First-principles data

La2Au4SnBi (P-3m1); DFT (r2SCAN); product of resistivity and electron mean free path along the least favourable axis: 37.5 ×10⁻¹⁶ Ω m²
hexagonal MnCu6Al (P-6m2, #187); DFT (r2SCAN); product of resistivity and electron mean free path along the least favourable axis: 18.8 ×10⁻¹⁶ Ω m²